With PBE, we obtain for TiTaNb5Ru7 in Amm2 (uniaxial [100] strain of +1%) a density of states within about 0.4 eV of the Fermi energy of 0.868 states/eV per atom, an energy relative to the unstrained structure of 1.440 meV/atom and a stress along the uniaxial loading direction (positive for tension) of 2.620 GPa.
Calculations on FePt2Cu in Pmmm (+1% uniaxial strain along [010]) with PBEsol yield a net spin moment of 0.0 Bohr magnetons per atom.